Computed values

compound  symmetry  case  theory  remark  result
GaSc₅N₆  C2/m  neutral Va_N (site 2 of 2), 36-site supercell, all Δμ = 0 relative to the elemental phases  mBEEF  doubtful: it includes the strain energy of another functional's geometry  defect formation energy 3.61 eV
ordered In₀.₇₅Ga₀.₂₅P₀.₅As₀.₅  P4̄m2  -  HSE06  -  theoretical widest gap near the Fermi level 0.968 eV; theoretical gap between filled and empty levels 0.968 eV
Pt₃Ba  R3̄m  (112̄0) surface plane, 6.8 Å slab  r2SCAN  -  mean distance to the nearest neighbour 2.703 Å; distance between the film's outermost nuclei 4.729 Å; shortest distance between two atoms 2.599 Å
CsRbNaAs  P63mc  -  HSEsol  doubtful: it includes the strain energy of another functional's geometry  energy of mixing from Rb2NaAs and Cs2NaAs in the P63/mmc structure 5.787 meV/atom
SrCu7O12  Im-3  -  MS-B86bl  -  density of states within about 0.4 eV of the Fermi level 0.410 states/eV per atom
CuSiO₃  Pmma  Ti_Si, dopant: Ti, 12.5%  mBEEF  not the ground state  net spin moment of the cell 8 μB; largest spin moment on one atom 0.716 μB
CrFeCo2  I-4m2  (100) surface, 3.5 Å film  r2SCAN  -  work function 4.12 eV
FeNbSe₂  P2₁/c  -  GAM  -  density of states within about 0.4 eV of the Fermi level 0.510 states/eV per atom; spin polarisation near the Fermi level -22.10 %; largest spin moment on one atom 2.445 μB
powellite (MoCaO₄)  -  vanadium atom occupying a Ca lattice site, on 1 of 8 sublattice sites  r2SCAN  -  net spin moment of the cell 3 μB
ZnRh₅W₄  P4/mmm  (101) surface plane, 5.4 Å slab  HSEsol  -  theoretical band gap 0.00 eV
AlAuPd₂  P4/mmm  Cu_Pd, on 1 of 16 sublattice sites  PBEsol  -  substitution energy 0.95 eV
ScHfIrCu  F-43m  (110) surface, 9.1 Å film  r2SCAN  -  density of states within about 0.2 eV of the Fermi level 0.657 states/eV per atom